Simulation summary

We ran r²SCAN on Sr2SnSe3F2 (Pnma) and found that its magnetic moment is 0.00 μB/atom.
We ran RPBE on a NaPt4Ge4(100) slab (I422) and found that its RPBE adsorption energy of H is 0.10 eV, its RPBE E_ad(CO) is -0.56 eV and its DFT-RPBE adsorption energy of atomic hydrogen minus that of CO is 0.66 eV.